hybrid DFT (HSE06) predicts that Sn_Cu× (site 1 of 4) in trigonal Sn5Cu4Au2Pd (P3m1, trigonal) (supercell size: 36 atoms, reference: pure elements) (remark: doubtful: it includes the strain energy of another functional's geometry) has a formation enthalpy of 1.13 eV.
SOGGA predicts that V_Ta× in cubic InNb6Ta (Pm-3, cubic) (supercell size: 32 atoms, reference: pure elements) (remark: doubtful: it includes the strain energy of another functional's geometry) has a formation enthalpy of 3.91 eV.
DFT (LDA) predicts that Ga_P× (site 1 of 4) in monoclinic Al2Ga5P4Sb3 (Cm, monoclinic) (supercell size: 42 atoms, reference: pure elements) (remark: doubtful: it includes the strain energy of another functional's geometry) has a formation enthalpy of 1.87 eV.
DFT-PBEsol gives Mg_Y× in trigonal CuPt2Y3Mg3 (P31m, trigonal) (supercell size: 27 atoms, reference: pure elements) a formation enthalpy of 0.90 eV.
DFT-PBEsol predicts that V_Tl× (site 2 of 2) in rhombohedral TlRbBr3 (R-3, rhombohedral) (supercell size: 40 atoms, reference: pure elements) has a formation enthalpy of 1.71 eV.
SevenNet-l3i5+D3(BJ) (machine-learned potential) gives a neutral Cu-on-Se antisite (4-fold site) in CsCuZrSe3 (Cmcm) (36-atom cell, from the pure elements) a formation enthalpy of 3.12 eV.
rev-vdW-DF2 gives V_W× (site 1 of 2) in orthorhombic MoW2NbS8 (Pmm2, orthorhombic) (supercell size: 24 atoms, reference: pure elements) a formation enthalpy of 6.17 eV.
DFT (r2SCAN) predicts that V_Hf× in orthorhombic HfInCuO4 (Pmc21, orthorhombic) (supercell size: 28 atoms, reference: pure elements) (remark: doubtful) has a formation enthalpy of 9.13 eV.
r2SCAN+rVV10 predicts that a neutral S-on-C antisite in MgSc4C2S (P-6m2) (32-atom cell, from the pure elements) has a formation enthalpy of -2.40 eV.
WC predicts that Se_Te× (site 5 of 5) in monoclinic Ge8SSe2Te5 (Pm, monoclinic) (supercell size: 32 atoms, reference: pure elements) (remark: doubtful: it includes the strain energy of another functional's geometry) has a formation enthalpy of -0.18 eV.
PET-MAD-S 1.6 (machine-learned potential) predicts that Sn_Se× (next to 3 Pb and 3 Sn) in triclinic SnPb2S2Se (P1, triclinic) (supercell size: 36 atoms, reference: pure elements) has a formation enthalpy of 2.19 eV.
r2SCAN+SOC predicts that Pd_Bi× in orthorhombic BiPd3Ca (Imma, orthorhombic) (supercell size: 30 atoms, reference: pure elements) has a formation enthalpy of 0.45 eV.
r2SCAN-L gives Ga_Hf× (14-fold site) in hexagonal Ga2CuHf6 (P-62m, hexagonal) (supercell size: 27 atoms, reference: pure elements) (remark: doubtful: it includes the strain energy of another functional's geometry) a formation enthalpy of -0.15 eV.
SG4 predicts that Sb_Se× in tetragonal Cu2AgSbSe4 (I-42m, tetragonal) (supercell size: 32 atoms, reference: pure elements) (remark: doubtful: it includes the strain energy of another functional's geometry) has a formation enthalpy of 0.68 eV.
hybrid DFT (HSE06) predicts that a neutral Na-on-Li antisite in NaLiH2S2 (C2) (24-atom cell, from the pure elements) has a formation enthalpy of 0.46 eV.
DFT (LDA) gives Pd_Ga× in tetragonal GaPd2MgSr (I-4m2, tetragonal) (supercell size: 25 atoms, reference: pure elements) (remark: doubtful: it includes the strain energy of another functional's geometry) a formation enthalpy of 0.40 eV.
rev-vdW-DF2 gives a neutral Ta vacancy (site 2 of 4) in Ta8Nb2C5 (P-1) (30-atom cell, from the pure elements) (remark: doubtful: it includes the strain energy of another functional's geometry) a formation enthalpy of 5.45 eV.
hybrid DFT (HSE06) predicts that S_Mg× in orthorhombic Mg2BaS3 (Immm, orthorhombic) (supercell size: 30 atoms, reference: pure elements) (remark: doubtful: it includes the strain energy of another functional's geometry) has a formation enthalpy of 4.69 eV.
PET-MAD-S 1.6 (machine-learned potential) predicts that V_N× (site 1 of 2) in hexagonal AlZr4N3 (P63/mmc, hexagonal) (supercell size: 48 atoms, reference: pure elements) has a formation enthalpy of 3.12 eV.
DFT (r2SCAN) predicts that V_Mg× in tetragonal Ga8NiMg2 (P4/mmm, tetragonal) (supercell size: 33 atoms, reference: pure elements) has a formation enthalpy of 0.21 eV.
hybrid DFT (HSE06) gives V_S× (site 7 of 8) in monoclinic Zn5Hg3S8 (Pm, monoclinic) (supercell size: 32 atoms, reference: pure elements) (remark: doubtful: it includes the strain energy of another functional's geometry) a formation enthalpy of 2.24 eV.
SevenNet-l3i5 (machine-learned potential) gives a neutral Au-on-Pd antisite in Ca4Pd2Au (R-3m) (28-atom cell, from the pure elements) a formation enthalpy of -0.35 eV.
MACE-MPA-0 (machine-learned potential) predicts that v_Zr× (site 2 of 2) in triclinic V2Zr3HfN6 (P-1, triclinic) (supercell size: 24 atoms, reference: pure elements) has a formation enthalpy of 3.47 eV.
DFT (r2SCAN) gives W_Ag× (next to 4 Ag, 6 Mo and 2 W) in orthorhombic AgIrMoW (Pmm2, orthorhombic) (supercell size: 32 atoms, reference: pure elements) a formation enthalpy of -0.41 eV.
DFT-PBEsol predicts that V_Nb× in orthorhombic NbTa3P4 (Imm2, orthorhombic) (supercell size: 32 atoms, reference: pure elements) has a formation enthalpy of 4.94 eV.
hybrid DFT (HSE06) predicts that Te_Se× in monoclinic Ge6S3SeTe2 (Pm, monoclinic) (supercell size: 48 atoms, reference: pure elements) (remark: doubtful: it includes the strain energy of another functional's geometry) has a formation enthalpy of 0.54 eV.
hybrid DFT (HSE06) predicts that Xe_i× in cubic FeMgCs2C6N6 (Fm-3m, cubic) (supercell size: 32 atoms, reference: pure elements) (remark: doubtful: it includes the strain energy of another functional's geometry) has a formation enthalpy of 3.46 eV.
PET-OMat-S (machine-learned potential) gives V_Sc× (next to 6 Sc and 6 Y) in tetragonal Sc3Y5 (P4mm, tetragonal) (32-site supercell, μ_Sc at the Sc-rich limit) a formation enthalpy of 1.45 eV.
rVV10 gives F_i× in trigonal Hf3S5Te (P31m, trigonal) (supercell size: 27 atoms, reference: pure elements) a formation enthalpy of -2.01 eV.
PET-MAD-S 1.6 (machine-learned potential) predicts that V_Pd× (next to 12 Pd) in cubic Pd7Ca (Fm-3m, cubic) (32-site supercell, μ_Pd at the Pd-rich limit) has a formation enthalpy of 2.14 eV.
DFT (LDA) predicts that H_i× in hexagonal Cr2Ti3Si3 (P63/mcm, hexagonal) (supercell size: 32 atoms, reference: pure elements) (remark: doubtful: it includes the strain energy of another functional's geometry) has a formation enthalpy of -0.92 eV.
rMS-RPBEl predicts that a neutral In vacancy (site 3 of 4) in In2GaSb3 (P3m1) (36-atom cell, from the pure elements) (remark: doubtful: it includes the strain energy of another functional's geometry) has a formation enthalpy of 2.01 eV.